Calculated properties

| formula | space group | system | functional | plasma frequency ω<sub>p</sub> (r²SCAN, with any spin-orbit correction) [eV] |
|---|---|---|---|---|
| La<sub>2</sub>SbTe | R-3m | spin-orbit: if heavy | the bands' velocities (r2SCAN, with PBEsol's spin-orbit correction) | 3.93 |
| TiHfN | Cmmm | - | the bands' velocities (r2SCAN, with PBEsol's spin-orbit correction) | 3.72 |
| Re<sub>4</sub>VTa<sub>5</sub> | P4/mmm | spin-orbit: if heavy | the bands' velocities (r2SCAN, with PBEsol's spin-orbit correction) | 4.73 |
| Sc2SbSe | R-3m | spin-orbit: if heavy | the bands' velocities (r2SCAN, with PBEsol's spin-orbit correction) | 4.13 |
| Hf<sub>3</sub>ScB<sub>8</sub> | P6/mmm | spin-orbit: if heavy | the bands' velocities (r2SCAN, with PBEsol's spin-orbit correction) | 4.74 |
| CdPt | P4/mmm | spin-orbit: if heavy | the bands' velocities (r2SCAN, with PBEsol's spin-orbit correction) | 6.86 |
| TaZrHf<sub>2</sub>B<sub>4</sub> | Pm | spin-orbit: if heavy | the bands' velocities (r2SCAN, with PBEsol's spin-orbit correction) | 4.73 |
| Sc<sub>2</sub>NaTe<sub>4</sub> | P2/m | spin-orbit: if heavy | the bands' velocities (r2SCAN, with PBEsol's spin-orbit correction) | 2.19 |
| IrRhCa | Imma | spin-orbit: if heavy | the bands' velocities (r2SCAN, with PBEsol's spin-orbit correction) | 3.81 |
| In<sub>3</sub>Te<sub>4</sub> | R-3m | spin-orbit: if heavy | the bands' velocities (r2SCAN, with PBEsol's spin-orbit correction) | 3.06 |
| OsWRe2O12 | R-3m | spin-orbit: if heavy | the bands' velocities (r2SCAN, with PBEsol's spin-orbit correction) | 3.27 |
| Pt<sub>2</sub>W | Immm | spin-orbit: if heavy | the bands' velocities (r2SCAN, with PBEsol's spin-orbit correction) | 5.71 |
| ZrScSb<sub>2</sub> | Pmma | spin-orbit: if heavy | the bands' velocities (r2SCAN, with PBEsol's spin-orbit correction) | 3.18 |
| ZrHf<sub>2</sub>ScN<sub>4</sub> | P4/mmm | spin-orbit: if heavy | the bands' velocities (r2SCAN, with PBEsol's spin-orbit correction) | 7.36 |
| NbTiSi<sub>2</sub>Te<sub>2</sub> | P4mm | spin-orbit: if heavy | the bands' velocities (r2SCAN, with PBEsol's spin-orbit correction) | 3.02 |
| PtCaSi | P2<sub>1</sub>3 | spin-orbit: if heavy | the bands' velocities (r2SCAN, with PBEsol's spin-orbit correction) | 2.73 |
| kagome metal Bi<sub>5</sub>Ti<sub>3</sub>Cs | - | spin-orbit: if heavy | the bands' velocities (r2SCAN, with PBEsol's spin-orbit correction) | 3.44 |
| Au<sub>4</sub>Pd<sub>4</sub>Sb | I4/mmm | spin-orbit: if heavy | the bands' velocities (r2SCAN, with PBEsol's spin-orbit correction) | 4.09 |
| PdRhW | Imm2 | spin-orbit: if heavy | the bands' velocities (r2SCAN, with PBEsol's spin-orbit correction) | 6.21 |
| GaZn<sub>2</sub>Pt<sub>3</sub> | P4/mmm | spin-orbit: if heavy | the bands' velocities (r2SCAN, with PBEsol's spin-orbit correction) | 6.75 |
| LiPt4Te4 | R-3m | spin-orbit: if heavy | the bands' velocities (r2SCAN, with PBEsol's spin-orbit correction) | 4.46 |
| TaZrC<sub>2</sub> | R-3m | - | the bands' velocities (r2SCAN, with PBEsol's spin-orbit correction) | 6.21 |
| Al<sub>7</sub>Hf<sub>6</sub> | R-3m | - | the bands' velocities (r2SCAN, with PBEsol's spin-orbit correction) | 2.30 |
| Ta<sub>3</sub>BC<sub>2</sub> | P-3m1 | spin-orbit: if heavy | the bands' velocities (r2SCAN, with PBEsol's spin-orbit correction) | 6.56 |
| Sc2HfB6 | P6/mmm | spin-orbit: if heavy | the bands' velocities (r2SCAN, with PBEsol's spin-orbit correction) | 5.01 |
| AlRe<sub>2</sub>Ta | Fm-3m | spin-orbit: if heavy | the bands' velocities (r2SCAN, with PBEsol's spin-orbit correction) | 5.71 |
| AuPt<sub>2</sub>SrO<sub>6</sub> | Cmmm | spin-orbit: if heavy | the bands' velocities (r2SCAN, with PBEsol's spin-orbit correction) | 1.98 |
| TcTa<sub>3</sub> | P4/mmm | spin-orbit: if heavy | the bands' velocities (r2SCAN, with PBEsol's spin-orbit correction) | 6.59 |
| HfSiSe | P4/nmm | spin-orbit: if heavy | the bands' velocities (r2SCAN, with PBEsol's spin-orbit correction) | 3.00 |
| TaHfSb | Pnma | spin-orbit: if heavy | the bands' velocities (r2SCAN, with PBEsol's spin-orbit correction) | 2.49 |
| ScTe3 | Cmcm | spin-orbit: if heavy | the bands' velocities (r2SCAN, with PBEsol's spin-orbit correction) | 5.79 |
| W<sub>7</sub>Nb | P4/mmm | - | the bands' velocities (r2SCAN, with PBEsol's spin-orbit correction) | 5.78 |